With optPBE-vdW, we obtain for VF<sub>2</sub>Cl<sub>2</sub> (space group P2/c, monoclinic) (pressure: 4.5 GPa) a cell volume per atom of 16.5 Å³ per atom. With LAK, we obtain for Ti<sub>2</sub>TaGe (space group Fm-3m, cubic) an E<sub>f</sub> of -0.19 eV per atom. Calculations on BaZnCuSi (space group R3m, rhombohedral) with r2SCAN+SOC yield a density of states within about 0.2 eV of the Fermi energy of 0.574 states/eV per atom and a mean carrier speed at the Fermi energy of 4.332 10⁵ m/s. Calculations on FeRuGa<sub>6</sub> (space group Pmn2<sub>1</sub>, orthorhombic) with PBEsol (remark: doubtful: the gap is so narrow that the bands may be inverted) yield an electron band mass of 0.76 mₑ. Calculations on La<sub>2</sub>PdCuGe<sub>2</sub> (space group P-6m2, hexagonal) (pressure: 1.5 GPa) with r2SCAN yield a calculated band-gap energy of 0.00 eV. With HSEsol, we obtain for ScSnSbTe<sub>4</sub> (space group R3m, rhombohedral) (uniaxial strain ∥ [0001]: +1%) a calculated band-gap energy of 0.65 eV. Calculations on Hf<sub>2</sub>Ti<sub>2</sub>GeSi (space group P4mm, tetragonal) with HSE06 yield a lowest optical phonon frequency at Γ (imaginary shown as negative) of 105.3 1/cm. With MACE-MPA-0 (machine-learned potential), we obtain for YTiIrZn (space group F-43m, cubic) (remark: doubtful: the cell is unstable against strain in DFT) a C<sub>11</sub> of 153.8 GPa, a C<sub>12</sub> of 92.62 GPa and a C<sub>44</sub> of -2412 GPa. Calculations on Ag<sub>2</sub>Pt<sub>5</sub> (space group I4/mmm, tetragonal) (in the Ag<sub>2</sub>Ru<sub>5</sub> lattice) with r2SCAN yield a density of states within about 0.2 eV of the Fermi energy of 1.069 states/eV per atom. With HSE06+D3(BJ), we obtain for Au2P2TeSe3 (space group P1) a lowest optical phonon frequency at Γ (imaginary shown as negative) of 51.22 1/cm. Calculations on CaLaSi<sub>2</sub> (space group Amm2, orthorhombic) with PET-OMat-S (machine-learned potential) yield a lowest optical phonon frequency at Γ (imaginary shown as negative) of 139.6 1/cm. With PBEsol, we obtain for ScWN<sub>3</sub> (space group Pm, monoclinic) a directional harmonic mean hole mass ⟨1/m<sub>h</sub>*⟩⁻¹ of 0.279 mₑ, a Hill shear modulus of 53.81 GPa, an E<sub>Hill</sub> of 144.7 GPa, a Poisson's ratio (Voigt–Reuss–Hill average) of 0.345 and a longitudinal acoustic velocity (polycrystalline average) of 5.823 km s⁻¹. Calculations on ScPdCuNi<sub>3</sub> (space group R3m, rhombohedral) with HSE06 yield an E<sub>f</sub> of -0.33 eV per atom. Calculations on Mg2SbN (space group R-3m) with SCAN+rVV10 yield an E<sub>f</sub> of -0.72 eV per atom. With optB88-vdW, we obtain for pyrite-type MgO<sub>2</sub> (under biaxial strain of -1.5% in the (001) plane) a cell volume per atom of 9.4 Å³ per atom. Calculations on cubic MnZrF<sub>6</sub> (space group Fm-3m, cubic) (under biaxial strain of +1% in the (001) plane) with PBE0 yield a calculated band-gap energy of 6.58 eV. Calculations on VCr<sub>2</sub>SiC<sub>4</sub> (space group P3m1, trigonal) with PBEsol yield a density of states within about 0.2 eV of the Fermi energy of 0.371 states/eV per atom, a Hill shear modulus of 67.50 GPa, an E<sub>Hill</sub> of 184.0 GPa, a C<sub>11</sub> of 362.6 GPa, a C<sub>12</sub> of 236.5 GPa and a C<sub>13</sub> of 150.8 GPa. With SevenNet-0 (machine-learned potential), we obtain for SrMg<sub>4</sub>InPd<sub>2</sub> (space group Immm, orthorhombic) (remark: doubtful: the cell and its end members may not have kept one structure) a formation energy referenced to the Immm phases of SrMg<sub>5</sub>Pd<sub>2</sub> and SrIn<sub>5</sub>Pd<sub>2</sub> of -18.33 meV per atom. Calculations on SSeSr$_6$Te$_4$ (space group C2/m, No. 12) with optB86b-vdW yield a calculated minimum direct band gap of 1.889 eV. With AM05, we obtain for HgP2 (space group Pna21) an E<sub>f</sub> of -0.02 eV per atom. With CHGNet 0.3.0 (machine-learned potential), we obtain for Ba<sub>6</sub>InGaO<sub>10</sub> (space group I-42m, tetragonal) (under biaxial strain of +1.5% in the (001) plane) an E<sub>strained</sub> − E<sub>unstrained</sub> of 1.898 meV per atom and an average in-plane stress (σ<sub>xx</sub> + σ<sub>yy</sub>)/2 (tensile > 0) of 0.998 GPa. Calculations on LaCoNiP<sub>2</sub> (space group I-4m2, tetragonal) (under biaxial strain of +1% in the (001) plane) with HSE12 (remark: doubtful: it relaxed to a cell whose proportions differ from the given one's by over 8%) yield a net magnetic moment μ of 0.44 μB/atom. Calculations on GeCdZn<sub>5</sub>Se<sub>7</sub> (space group R3m, rhombohedral) with r2SCAN (remark: doubtful) yield an electron band mass of 0.81 mₑ. Calculations on RbAuC<sub>2</sub> (space group P4/mmm, tetragonal) (uniaxial strain ∥ [001]: -4.5%) with r2SCAN yield a calculated minimum direct band gap of 1.913 eV. With r2SCAN, we obtain for Mg4CuZn (space group I422) (remark: doubtful) a density of states within about 0.2 eV of the Fermi energy of 0.286 states/eV per atom. Calculations on InFeB<sub>2</sub>O<sub>6</sub> (space group R-3, rhombohedral) (uniaxial strain ∥ [11-20]: -1%) with PBEsol+DMFT (remark: not the ground state) yield a largest long-lived d-shell local moment in the paramagnetic state of 4.734 μ_B and a highest instantaneous on-site magnetic moment of the d electrons of 4.758 μ_B. Calculations on Be2STe (space group I-42d) (+3.6% biaxial strain in the (001) plane) with DD-RSH-CAM yield a calculated band-gap energy of 2.97 eV. With r2SCAN, we obtain for SrCaNi<sub>2</sub>Ag<sub>2</sub>Si<sub>4</sub> (space group C222, orthorhombic) a cell volume per atom of 17.6 Å³ per atom. With r2SCAN, we obtain for BaV<sub>2</sub>PdO<sub>8</sub> (space group P-3, trigonal) (under biaxial strain of +1% in the (11-20) plane) a cell volume per atom of 14.4 Å³ per atom. Calculations on LaTaSi3 (space group P63/mmc) with HSE06 yield a density of states within about 0.2 eV of the Fermi energy of 0.317 states/eV per atom. With PET-OMat-S (machine-learned potential), we obtain for Hf<sub>2</sub>ZrGa<sub>3</sub>Al<sub>6</sub> (space group Fmmm, orthorhombic) (pressure: 4 GPa) a cell volume per atom of 16.8 Å³ per atom. With LDA, we obtain for Y<sub>2</sub>VIr<sub>3</sub> (space group R-3m, rhombohedral) a density of states within about 0.2 eV of the Fermi energy of 0.595 states/eV per atom.